crystal; space group; case; functional; remark; result
monoclinic HfO2; P21/c; Mg on Hf's site next to a vacancy of O, on the O site with 4 Hf neighbours at a mean 2.20 Å, net spin 1 μB at charge -1 and 0 μB at charge -2, in a metastable form at charge -1; DFT (r2SCAN); -; "total mass-weighted distortion ΔQ (-1/-2) 2.81 amu^½ Å; max. atomic displacement, -1/-2 0.11 angstrom"
3C-carborundum; #216; point defect Ag_Si, net spin 3 μB at charge 0 and 2 μB at charge -1; HISS; the spin is unsure; "total mass-weighted distortion ΔQ (0/-1) 0.76 amu^½ Å; max. atomic displacement, 0/-1 0.05 angstrom"
bixbyite In2O3; Ia-3; Hg on In's site, on the In site with 6 O neighbours at a mean 2.19 Å, net spin 0 μB at charge +1 and 1 μB at charge 0; DD-r2SCAN; -; "total mass-weighted distortion ΔQ (+1/0) 2.12 amu^½ Å; max. atomic displacement, +1/0 0.18 angstrom"
interstitial H near the a-La2O3/a-SiO2 interface; -; 3.5 Å into the amorphous SiO2 from interface 2, bonded to 1 O at charge +1, bonded to 1 Si at charge -1; hybrid DFT (HSE06); "one site in one model; not converged with the cell's size; its depth differs with its charge; this method missed its lab check; includes rebonding"; mass-weighted distortion ΔQ (+1/-1) 17.7 amu^½ Å
c-boron nitride; -; point defect C_B, net spin 1 μB at charge 0 and 0 μB at charge -1; hybrid DFT (HSE06); one charge is never the lowest (negative U); "total mass-weighted distortion ΔQ (0/-1) 2.22 amu^½ Å; max. atomic displacement, 0/-1 0.50 angstrom"
gallium monoarsenide; -; As_Ga–V_Ga, net spin 0 μB at charge -1 and 1 μB at charge -2; HISS; -; "total mass-weighted distortion ΔQ (-1/-2) 2.21 amu^½ Å; max. atomic displacement, -1/-2 0.11 angstrom"
V_O near the interface of amorphous HfO2 deposited on monolayer MoS2; -; 4.2 Å into the amorphous HfO2 from interface 1, at a site bonded to 3 Hf; HSE06+D3(BJ); "one site in one model; one charge is only metastable; a lower structure may be missing; this method missed its lab check; includes rebonding"; mass-weighted distortion ΔQ (+2/+1) 10.4 amu^½ Å
monoclinic zirconium(IV) oxide; #14; point defect Au_Zr, net spin 1 μB at charge -2 and 0 μB at charge -3, in a metastable form at charge -2; hybrid DFT (HSE06); it has rearranged away from the named sites; "total mass-weighted distortion ΔQ (-2/-3) 16.84 amu^½ Å; max. atomic displacement, -2/-3 1.13 angstrom"
interstitial O near the a-ZrO2/a-Al2O3 interface; -; 1.2 Å into the amorphous Al2O3 from interface 2, bonded to 1 Al + 1 O + 1 Zr at charge 0, bonded to 2 Al + 1 Zr at charge -2; hybrid DFT (HSE06); "one site in one model; a metastable level; this method missed its lab check; includes rebonding"; mass-weighted distortion ΔQ (0/-1) 8.8 amu^½ Å
alpha-Al2O3; R-3c; interstitial Fe, net spin 1 μB at charge +3 and 0 μB at charge +2; DD-r2SCAN; "the spin is unsure; a lower electronic state was found"; "total mass-weighted distortion ΔQ (+3/+2) 1.07 amu^½ Å; max. atomic displacement, +3/+2 0.07 angstrom"
alpha-quartz germanium(IV) oxide; -; point defect P_Ge, net spin 1 μB at charge 0 and 0 μB at charge -1; DD-r2SCAN; one charge is never the lowest (negative U); "total mass-weighted distortion ΔQ (0/-1) 3.69 amu^½ Å; max. atomic displacement, 0/-1 0.31 angstrom"
interstitial H near the interface of Al2O3 on In-terminated InAs(001); -; 1.0 Å into the InAs from interface 2, the lower cation-terminated (001) face of InAs against Al2O3, bonded to 1 O at charge +1, bonded to 1 In at charge -1; hybrid DFT (HSE06); "one site in one model; one charge is only metastable; not converged with the cell's size; its depth differs with its charge; this method missed its lab check; includes rebonding"; mass-weighted distortion ΔQ (+1/-1) 13.8 amu^½ Å
an N vacancy near the interface of Si3N4 on Si(111); -; 1.2 Å into the amorphous Si3N4 from interface 1, at a site bonded to 3 Si; hybrid DFT (HSE06); "one site in one model; the defect moves or rebonds away from this site; this method missed its lab check; includes rebonding"; mass-weighted distortion ΔQ (+1/-1) 11.2 amu^½ Å
H interstitial near the Ge(111) interface with GeO2; -; 5.8 Å into the amorphous GeO2 from interface 1, bonded to 1 O at charge +1, bonded to 1 O at charge -1; hybrid DFT (HSE06); "one site in one model; one charge is only metastable; includes a wider rearrangement of the stack; the H stays a proton, with its electrons on the stack's own atoms; its depth differs with its charge; this method missed its lab check; includes rebonding"; mass-weighted distortion ΔQ (+1/-1) 21.2 amu^½ Å
alpha-quartz silicon(IV) oxide; #154; S_O–Sn_Si, net spin 0 μB at charge +2 and 1 μB at charge +1, in a metastable form at charge +1; DD-r2SCAN; "it has rearranged away from the named sites; one charge is never the lowest (negative U)"; "total mass-weighted distortion ΔQ (+2/+1) 9.05 amu^½ Å; max. atomic displacement, +2/+1 0.79 angstrom"
zircon (ZrSiO4); -; point defect N_O, net spin 1 μB at charge +2 and 0 μB at charge +1, in a metastable form at charge +1; hybrid DFT (HSE06); "one charge is never the lowest (negative U); the same atoms are lower as another defect"; "total mass-weighted distortion ΔQ (+2/+1) 1.82 amu^½ Å; max. atomic displacement, +2/+1 0.12 angstrom"
tetragonal rutile tin(IV) oxide; -; point defect N_O, net spin 1 μB at charge 0 and 0 μB at charge -1; DFT (r2SCAN); -; "total mass-weighted distortion ΔQ (0/-1) 2.34 amu^½ Å; max. atomic displacement, 0/-1 0.12 angstrom"
N dangling bond (backed by two Si) near the interface of Si3N4 on GaN(1-100); -; 3.4 Å into the amorphous Si3N4 from interface 2; hybrid DFT (HSE06); "one site in one model; this method missed its lab check; includes rebonding"; mass-weighted distortion ΔQ (+1/0) 5.7 amu^½ Å
cubic scandium sesquioxide; -; point defect Al_Sc, on the Sc site with 6 O neighbours at a mean 2.12 Å, net spin 1 μB at charge +1 and 0 μB at charge 0, in a metastable form at charge 0; DFT (r2SCAN); -; "total mass-weighted distortion ΔQ (+1/0) 2.51 amu^½ Å; max. atomic displacement, +1/0 0.37 angstrom"
O vacancy near the SiO2/4H-SiC(1-100) interface; -; 0.4 Å into the amorphous SiO2 from interface 1, at a site bonded to 2 Si; hybrid DFT (HSE06); "one site in one model; its rebonding leaves an atom further out short of a bond; involves a charge that breaks a bond of the interface's own; this method missed its lab check; includes rebonding"; mass-weighted distortion ΔQ (0/-1) 13.0 amu^½ Å
interstitial N near the interface of SiO2 on Si(001) (model 2); -; 1.3 Å into the Si from interface 1, bonded to 3 Si at charge +1, bonded to 3 Si at charge -1; hybrid DFT (HSE06); "one site in one model; includes a wider rearrangement of the stack; the defect moves or rebonds away from this site; this method missed its lab check; includes rebonding"; mass-weighted distortion ΔQ (+1/-1) 18.2 amu^½ Å
wurtzite GaN; P63mc; Fe on Ga's site next to Sn on Ga's site, net spin 5 μB at charge +1 and 4 μB at charge 0, in a metastable form at charge 0; DFT (r2SCAN); -; "total mass-weighted distortion ΔQ (+1/0) 0.93 amu^½ Å; max. atomic displacement, +1/0 0.08 angstrom"
interstitial O near the a-Al2O3/a-InGaZnO4 interface; -; 6.0 Å into the amorphous InGaZnO4 from interface 2, bonded to 2 O at charge +2, bonded to 1 Ga + 3 In + 1 Zn at charge -2; hybrid DFT (HSE06); "one site in one model; a metastable level; includes a wider rearrangement of the stack; not converged with the cell's size; this method missed its lab check; includes rebonding"; mass-weighted distortion ΔQ (+2/+1) 17.4 amu^½ Å
A-type lanthanum sesquioxide; -; point defect Ni_La, net spin 5 μB at charge +2 and 4 μB at charge +1; HISS; "the same atoms are lower as another defect; the spin is unsure"; "total mass-weighted distortion ΔQ (+2/+1) 3.72 amu^½ Å; max. atomic displacement, +2/+1 0.21 angstrom"